When a nearest-neighbor v_N–Si_N pair in beta-silicon nitride (at N sites with 3 Si neighbors (average 1.73 Å) and 3 Si neighbors (average 1.74 Å), spin moment 1 μB in the +1 charge state and 0 μB in the 0 charge state, with the 0 charge state in a metastable structure) is calculated with HISS + one-dimensional multiphonon theory with HSE06 coupling (remark: from an extrapolated curve; such values missed their lab check badly, and real capture can be far faster), the direct multiphonon capture cross-section at 300 K (hole capture at charge 0) is 1.6e-19 cm².
When Au_i in monoclinic hafnium oxide in P21/c (overall spin moment 0 μB when the defect charge is +1, 1 μB when it is 0) is calculated with DD-r²SCAN + one-dimensional multiphonon theory with HSE06 coupling (remark: one charge is never the lowest (negative U); from an extrapolated curve; near or past the s-wave limit, so it only shows fast capture; such values missed their lab check badly, and real capture can be far faster), the direct multiphonon capture cross-section at 300 K (electron capture at charge +1) is 1.4e-14 cm².
We ran DD-r²SCAN + one-dimensional multiphonon theory with HSE06 coupling on Ge on Ga's site next to interstitial H in wurtzite GaN in P63mc (net spin 1 μB at charge +1 and 0 μB at charge 0, in a metastable form at charge +1) (remark: one charge is never the lowest (negative U); the pair isn't bound at some charges; such values missed their lab check badly, and real capture can be far faster) and found that its direct multiphonon capture cross-section at 300 K (electron capture at charge +1) is 8.3e-15 cm² and its direct multiphonon capture cross-section at 300 K (hole capture at charge 0) is 1.7e-17 cm².
We ran r²SCAN + one-dimensional multiphonon theory with HSE06 coupling on Mn on Si's site in 4H-SiC in P63mc (on the hexagonal site of Si, net spin 2 μB at charge +1 and 3 μB at charge 0) (remark: other routes probably dominate; such values missed their lab check badly, and real capture can be far faster) and found that its direct multiphonon capture cross-section at 300 K (hole capture at charge 0) is 5.1e-20 cm².
When Zn_In in InGaZnO4 (IGZO) in P2/m (ordered cation arrangement, at the In site with 6 O nearest neighbours, mean distance 2.19 Å, net magnetization 2 μB in charge state +1 and 1 μB in charge state 0) is calculated with HSE06 + one-dimensional multiphonon theory (remark: other routes probably dominate; such values missed their lab check badly, and real capture can be far faster), the direct multiphonon capture cross-section at 300 K (hole capture at charge 0) is 5.7e-18 cm², the direct multiphonon capture cross-section at 150 K (hole capture at charge 0) is 2.6e-18 cm², the direct multiphonon capture cross-section at 450 K (hole capture at charge 0) is 8.3e-18 cm², the direct multiphonon capture coefficient at 300 K (hole capture at charge 0) is 4.6e-11 cm³/s and the activation energy of the capture cross-section near 300 K (hole capture at charge 0) is 0.03 eV.